DFT results

crystal; space group; case; method; remark; result
alpha-calcium metal; -; (110) face, 9.6 Å thin film; WC; -; density of states within about 0.2 eV of the Fermi level 1.374 states/eV per atom
C38-type manganese aluminum germanide; -; (001) face, 5.8 Å thin film; PBEsol; doubtful; "density of states within about 0.2 eV of the Fermi level 0.434 states/eV per atom; spin polarisation near the Fermi level 23.11 %"
PtMgO₂; R-3m; -; WC; -; "density of states within about 0.2 eV of the Fermi level 0.900 states/eV per atom; mean Fermi velocity 2.677 10⁵ m/s"
lautite (CuAsS); Pnma; (010) surface, 3.8 Å film; PBE; -; density of states within about 0.2 eV of the Fermi level 0.180 states/eV per atom
B2 cobalt monoaluminide; -; (110) face, 10.1 Å thin film; LDA; -; density of states within about 0.2 eV of the Fermi level 0.622 states/eV per atom
Au₂Y₃; P4/mbm; -; PBEsol; -; density of states within about 0.2 eV of the Fermi level 1.234 states/eV per atom
NbTaC; P3m1; (11-20) surface, 4.7 Å film; PBE; -; density of states within about 0.2 eV of the Fermi level 0.842 states/eV per atom
AuZr2; I4/mmm; -; LDA (VWN); -; "density of states within about 0.2 eV of the Fermi level 0.536 states/eV per atom; mean Fermi velocity 4.362 10⁵ m/s"